At the ωB97M-V/SMD//B3LYP-D4 with 12 explicit outer waters plus a DLPNO-CCSD(T) correction found without them level, the aqueous equilibrium [In(C3H3O4)(H2O)5]²⁺ ⇌ [In(C3H2O4)(H2O)4]⁺ + H2O + H⁺ (ligand, in any protonation state: malonate) (remark: the same calculation in ωB97M-V/SMD missed its lab check; the method's mean absolute error on like measurements is 1.9 log units) shows a pKa at 25 °C of -0.7.
At the PBE0-D3(BJ)/SMD//B3LYP-D4 with no outer waters and a literature proton hydration energy level, the formation of the [Au(OH)4]⁻ anion by H⁺ release from aqueous [Au(OH)3(H2O)] (remark: the same calculation in ωB97M-V/SMD missed its lab check; the method's mean absolute error on like measurements is 4.1 log units) shows a pKa at 25 °C of 3.8.
At the r2SCAN-D4/SMD//B3LYP-D4 with 12 explicit outer waters level, the aqueous equilibrium [Co(NH3)2(H2O)4]²⁺ ⇌ [Co(NH3)2(OH)(H2O)3]⁺ + H⁺ (remark: the same calculation in ωB97M-V/SMD missed its lab check; the method's mean absolute error on like measurements is 2.6 log units) shows a pKa at 25 °C of 6.4.
According to ωB97M-V/SMD//B3LYP-D4 with 12 explicit outer waters plus a DLPNO-CCSD(T) correction found without them, the aqueous equilibrium H3P2O7⁻ ⇌ H2P2O7²⁻ + H⁺ (ligand, in any protonation state: pyrophosphate) (remark: the method's mean absolute error on like measurements is 1.0 log units; a species often fell apart among outer waters) has a pKa at 25 °C of 2.7.
At the r2SCAN-D4/SMD//B3LYP-D4 with 12 explicit outer waters level, the acid–base equilibrium C2H3O2S⁻ ⇌ H⁺ + C2H2O2S²⁻ in aqueous medium (ligand, in any protonation state: thioglycolate) (remark: the method's mean absolute error on like measurements is 2.0 log units) shows a pKa at 25 °C of 6.0.
According to ωB97M-V/C-PCM//B3LYP-D4 with no outer waters and a literature proton hydration energy, [Pd(C2H3N3)(H2O)3]²⁺(aq) ⇌ [Pd(C2H3N3)(OH)(H2O)2]⁺(aq) + H⁺(aq) (ligand, in any protonation state: 1,2,4-triazole) (remark: the same calculation in ωB97M-V/SMD missed its lab check) has a pKa at 25 °C of -4.2.
At the LC-ωPBE-D3(BJ)/SMD//B3LYP-D4 with no outer waters and a literature proton hydration energy level, the acid–base equilibrium HS2O3⁻ ⇌ H⁺ + S2O3²⁻ in aqueous medium (ligand, in any protonation state: thiosulfate) (remark: the same calculation in ωB97M-V/SMD missed its lab check; the method's mean absolute error on like measurements is 3.8 log units) shows a pKa at 25 °C of 10.7.
At the r2SCAN-D4/SMD//B3LYP-D4 with no outer waters and a literature proton hydration energy level, the loss of H⁺ from [Ru(C2H6O7P2)(H2O)4]⁺ to give [Ru(C2H5O7P2)(H2O)4] in water (ligand, in any protonation state: 1-hydroxyethane-1,1-diphosphonate) (remark: the same calculation in ωB97M-V/SMD missed its lab check; the method's mean absolute error on like measurements is 4.0 log units) shows a pKa at 25 °C of -0.4.
According to LC-ωPBE-D3(BJ)/SMD//B3LYP-D4 with no outer waters and a literature proton hydration energy, the aqueous equilibrium C3H6NO2S⁻ ⇌ C3H5NO2S²⁻ + H⁺ (ligand, in any protonation state: L-cysteinate) (remark: the same calculation in ωB97M-V/SMD missed its lab check; the method's mean absolute error on like measurements is 3.8 log units) has a pKa at 25 °C of 21.9.
According to PBE0-D3(BJ)/SMD//B3LYP-D4 with 12 explicit outer waters, the aqueous equilibrium [Ba(NH3)(H2O)8]²⁺ ⇌ [Ba(NH3)(OH)(H2O)5]⁺ + 2 H2O + H⁺ (remark: the same calculation in ωB97M-V/SMD missed its lab check; the method's mean absolute error on like measurements is 2.2 log units) has a pKa at 25 °C of 10.3.
According to PBE0-D3(BJ)/SMD//B3LYP-D4 with no outer waters and a literature proton hydration energy, the aqueous equilibrium HCl ⇌ Cl⁻ + H⁺ (remark: the same calculation in ωB97M-V/SMD missed its lab check; the method's mean absolute error on like measurements is 3.8 log units) has a pKa at 25 °C of 0.7.
According to LC-ωPBE-D3(BJ)/SMD//B3LYP-D4 with no outer waters and a literature proton hydration energy, H⁺ dissociation from aqueous [WO2F3(H2O)]⁻ to form [WO2F3(OH)]²⁻ (remark: the same calculation in ωB97M-V/SMD missed its lab check; the method's mean absolute error on like measurements is 4.1 log units) has a pKa at 25 °C of 8.7.
According to ωB97M-V/C-PCM//B3LYP-D4 with no outer waters and a literature proton hydration energy, the aqueous equilibrium [In(C6H5N3)(H2O)5]³⁺ + H2O ⇌ [In(C6H4N3)(H2O)6]²⁺ + H⁺ (ligand, in any protonation state: benzotriazole) (remark: the same calculation in ωB97M-V/SMD missed its lab check) has a pKa at 25 °C of -4.2.
At the DLPNO-CCSD(T)/CBS//B3LYP-D4 plus ωB97M-V/SMD solvation with no outer waters and a literature proton hydration energy level, the formation of the [SnF2(OH)]⁻ anion by H⁺ release from aqueous [SnF2(H2O)] (remark: the same calculation in ωB97M-V/SMD missed its lab check; the method's mean absolute error on like measurements is 4.4 log units) shows a pKa at 25 °C of 5.9.
According to PBE0-D3(BJ)/SMD//B3LYP-D4 with 12 explicit outer waters, [Cu(NH3)(H2O)4]²⁺(aq) ⇌ [Cu(NH3)(OH)(H2O)3]⁺(aq) + H⁺(aq) (remark: the same calculation in ωB97M-V/SMD missed its lab check; the method's mean absolute error on like measurements is 2.2 log units; a structure keeps a stray imaginary mode) has a pKa at 25 °C of 5.0.
According to PBE0-D3(BJ)/SMD//B3LYP-D4 with no outer waters and a literature proton hydration energy, H⁺ release from aqueous [Ce(C2O4)(H2O)6]⁺ with elimination of H2O to form dissolved [Ce(C2O4)(OH)(H2O)4] (ligand, in any protonation state: oxalate) (remark: the same calculation in ωB97M-V/SMD missed its lab check; the method's mean absolute error on like measurements is 4.1 log units; a structure keeps a stray imaginary mode) has a pKa at 25 °C of 10.1.
According to LC-ωPBE-D3(BJ)/SMD//B3LYP-D4 with no outer waters and a literature proton hydration energy, the loss of H⁺ from [P(OH)4]⁺ to give [PO(OH)3] in water (remark: the same calculation in ωB97M-V/SMD missed its lab check; the method's mean absolute error on like measurements is 4.1 log units) has a pKa at 25 °C of -9.7.
According to ωB97M-V/SMD//B3LYP-D4 with no outer waters and a literature proton hydration energy, the formation of the [Hf(O2)(OH)3(H2O)2]⁻ anion by H⁺ release from aqueous [Hf(HO2)(OH)3(H2O)2] (ligand, in any protonation state: peroxide) (remark: this method missed its lab check; the method's mean absolute error on like measurements is 4.1 log units) has a pKa at 25 °C of 5.3 and a standard Gibbs energy of reaction at 25 °C of 30.0 kJ/mol.
According to ωB97M-V/SMD//B3LYP-D4 with no outer waters and a literature proton hydration energy, the aqueous equilibrium [Fe(C2H7O7P2)(H2O)4]²⁺ + H2O ⇌ [Fe(C2H7O7P2)(OH)(H2O)4]⁺ + H⁺ (ligand, in any protonation state: 1-hydroxyethane-1,1-diphosphonate) (remark: this method missed its lab check; the method's mean absolute error on like measurements is 4.1 log units) has a pKa at 25 °C of -4.5 and a standard Gibbs energy of reaction at 25 °C of -25.6 kJ/mol.
According to r2SCAN-D4/SMD//B3LYP-D4 with 12 explicit outer waters, the aqueous equilibrium [TaF3(OH)2(H2O)] ⇌ [TaOF3(OH)(H2O)]⁻ + H⁺ (remark: the same calculation in ωB97M-V/SMD missed its lab check; the method's mean absolute error on like measurements is 2.6 log units) has a pKa at 25 °C of 0.0.
At the r2SCAN-D4/SMD//B3LYP-D4 with 12 explicit outer waters level, the aqueous equilibrium [GaF(H2O)5]²⁺ ⇌ [GaF(OH)(H2O)4]⁺ + H⁺ (remark: the same calculation in ωB97M-V/SMD missed its lab check; the method's mean absolute error on like measurements is 2.6 log units) shows a pKa at 25 °C of 2.1.
According to ωB97M-V/C-PCM//B3LYP-D4 with no outer waters and a literature proton hydration energy, the acid–base equilibrium C4H5O6⁻ ⇌ H⁺ + C4H4O6²⁻ in aqueous medium (ligand, in any protonation state: L-tartrate) (remark: the same calculation in ωB97M-V/SMD missed its lab check) has a pKa at 25 °C of 6.2.
At the PBE0-D3(BJ)/SMD//B3LYP-D4 with no outer waters and a literature proton hydration energy level, the aqueous equilibrium [MoO2F2(H2O)2] ⇌ [MoO2F2(OH)]⁻ + H2O + H⁺ (remark: the same calculation in ωB97M-V/SMD missed its lab check; the method's mean absolute error on like measurements is 4.1 log units) shows a pKa at 25 °C of 1.2.
At the PBE0-D3(BJ)/SMD//B3LYP-D4 with no outer waters and a literature proton hydration energy level, H⁺ dissociation from aqueous [WO2(O2)(OH)]⁻ to form [WO3(O2)]²⁻ (ligand, in any protonation state: peroxide) (remark: the same calculation in ωB97M-V/SMD missed its lab check; the method's mean absolute error on like measurements is 4.1 log units) shows a pKa at 25 °C of 12.4.
At the r2SCAN-D4/SMD//B3LYP-D4 with 12 explicit outer waters level, H2O uptake by the [Ge(HO2)(OH)4]⁻ anion in aqueous solution yielding the [Ge(HO2)(OH)5]²⁻ dianion and H⁺ (ligand, in any protonation state: peroxide) (remark: the same calculation in ωB97M-V/SMD missed its lab check; the method's mean absolute error on like measurements is 2.6 log units) shows a pKa at 25 °C of 8.1.
According to ωB97M-V/C-PCM//B3LYP-D4 with no outer waters and a literature proton hydration energy, the formation of the [Mn(OH)4(H2O)2]⁻ anion by H⁺ release from aqueous [Mn(OH)3(H2O)3] (remark: the same calculation in ωB97M-V/SMD missed its lab check; a structure keeps a stray imaginary mode) has a pKa at 25 °C of 10.3.
According to ωB97M-V/SMD//B3LYP-D4 with 12 explicit outer waters plus a DLPNO-CCSD(T) correction found without them, the loss of H⁺ from [AlCl2(H2O)4]⁺ to give [AlCl2(OH)(H2O)3] in water (remark: the same calculation in ωB97M-V/SMD missed its lab check; the method's mean absolute error on like measurements is 1.9 log units; a structure keeps a stray imaginary mode) has a pKa at 25 °C of 8.1.
According to ωB97M-V/SMD//B3LYP-D4 with 12 explicit outer waters plus a DLPNO-CCSD(T) correction found without them, the aqueous equilibrium [Ge(H3SiO4)(OH)4]⁻ ⇌ [Ge(H2SiO4)(OH)4]²⁻ + H⁺ (ligand, in any protonation state: silicate) (remark: the same calculation in ωB97M-V/SMD missed its lab check; the method's mean absolute error on like measurements is 1.9 log units) has a pKa at 25 °C of 11.1.
According to ωB97M-V/SMD//B3LYP-D4 with 12 explicit outer waters, H⁺ release from aqueous [SrCl(H2O)7]⁺ with elimination of H2O to form dissolved [SrCl(OH)(H2O)5] (remark: this method missed its lab check; the method's mean absolute error on like measurements is 1.6 log units) has a pKa at 25 °C of 15.4 and a standard Gibbs energy of reaction at 25 °C of 87.6 kJ/mol.
According to PBE0-D3(BJ)/SMD//B3LYP-D4 with no outer waters and a literature proton hydration energy, the formation of the [MoO(OH)4]⁻ anion by H⁺ release from aqueous [MoO(OH)3(H2O)] (remark: the same calculation in ωB97M-V/SMD missed its lab check; the method's mean absolute error on like measurements is 4.1 log units) has a pKa at 25 °C of 4.1.
At the DLPNO-CCSD(T)/CBS//B3LYP-D4 plus ωB97M-V/SMD solvation with no outer waters and a literature proton hydration energy level, the aqueous equilibrium [Cd(OH)3(H2O)]⁻ ⇌ [Cd(OH)4]²⁻ + H⁺ (remark: the same calculation in ωB97M-V/SMD missed its lab check; the method's mean absolute error on like measurements is 4.4 log units; a structure keeps a stray imaginary mode) shows a pKa at 25 °C of 18.7.
At the ωB97M-V/SMD//B3LYP-D4 with no outer waters and a literature proton hydration energy level, the aqueous equilibrium [VO(O2)2(H2O)]⁻ ⇌ [VO(O2)2(OH)]²⁻ + H⁺ (ligand, in any protonation state: peroxide) (remark: this method missed its lab check; the method's mean absolute error on like measurements is 4.1 log units) shows a pKa at 25 °C of 7.8 and a standard Gibbs energy of reaction at 25 °C of 44.5 kJ/mol.